Simulation summary

Q: What does r2SCAN meta-GGA give for TiW6 (space group R-3)?
A: The density of electronic states g(E) within roughly 0.2 eV on either side of the Fermi level is 0.494 states/eV per atom.

Q: What does DFT (PBEsol) give for a (110) film of Nb2WMo (about 9 Å thick, with Cu for the outermost Mo)?
A: The density of electronic states g(E) within roughly 0.2 eV on either side of the Fermi level is 0.753 states/eV per atom.

Q: What does HSE06 hybrid DFT give for SrAg2SnS3Se (space group P1)?
A: The calculated maximum bandgap in the neighbourhood of the Fermi energy is 1.064 eV and the calculated energy separation between the highest filled and lowest empty states is 1.064 eV.

Q: What does TM give for the (100) surface of Se4SnTa2 (space group Imm2) (d_slab = 8.5 Å)?
A: The density of electronic states g(E) within roughly 0.2 eV on either side of the Fermi level is 0.422 states/eV per atom.

Q: What does DFT (PBEsol) give for a cadmium atom occupying an aluminum lattice site (next to 3 Ga, 2 Ge and 5 W) in Al3GaGe2W3 (space group C2) (1 of 9 replaced)?
A: The density of electronic states g(E) within roughly 0.4 eV on either side of the Fermi level is 0.321 states/eV per atom.

Q: What does r2SCAN meta-GGA give for AuNiSb10Sn8 (space group Cmmm)?
A: The atomic volume is 27.3 Å³/atom.

Q: What does SCAN+rVV10 give for the (110) surface of Mg3BN3 (magnesium boron nitride) (space group P4/mmm) (d_slab = 8.7 Å)?
A: The conduction band minimum below the vacuum level is 3.07 eV.

Task: estimate the DFT (PBEsol) result for a phosphorus atom occupying an arsenic lattice site (site 1 of 3) in As4CuZr2 (space group P-4m2) (1 of 16 replaced).
Answer: density of electronic states g(E) within roughly 0.4 eV on either side of the Fermi level 0.271 states/eV per atom

Task: estimate the HSE06 hybrid DFT result for Cu4LiZr (space group F-43m).
Answer: density of electronic states g(E) within roughly 0.4 eV on either side of the Fermi level 0.392 states/eV per atom

Task: estimate the PET-MAD-S 1.6 (machine-learned potential) result for a neutral vacancy on the indium sublattice (12-fold site) in In5NiY3 (space group P31m) (27-atom supercell, referenced to the pure elements).
Answer: energy of formation 1.93 eV

Task: estimate the r2SCAN meta-GGA result for a neutral antimony antisite on the iridium site (site 3 of 3) in Ir4Sb3SnSr2 (space group P-4m2) (30-atom supercell, referenced to the pure elements).
Answer: energy of formation 1.83 eV

Task: estimate the DFT-LDA result for Hf2RuRh (space group Fm-3m).
Answer: density of electronic states g(E) within roughly 0.2 eV on either side of the Fermi level 0.757 states/eV per atom and average vF 3.996 10⁵ m/s

Task: estimate the DFT (PBEsol) result for the (100) surface of CaFeIrP2 (space group I-4m2) (d_slab = 7.8 Å) (remark: doubtful: the cells may differ in a second way, such as a distortion that only some of them made, so their differences needn't come from the stated change).
Answer: surface formation energy 1.64 J/m2

Task: estimate the HSE06 hybrid DFT result for a (001) film of EuCrO3 (about 8 Å thick, with S for the outermost O).
Answer: ionization energy 6.55 eV

Q: What does r2SCAN+SOC give for Ba2Rh (space group P42/mnm)?
A: The atomic volume is 40.9 Å³/atom.

Q: What does DFT (PBEsol) give for the (100) surface of AlRuZr (space group Cmcm) (d_slab = 6.1 Å)?
A: The surface formation energy is 2.21 J/m2.